Computed values

ordered Hg0.75Cd0.25S (Pmn21), Hg vacancy, 2a site (0, 0.17, 0), most favorable growth conditions for the defect by r2SCAN+rVV10 with HSE06 band edges (remark: further charges may be stable) => formation energy with Fermi level in mid gap 1.51 eV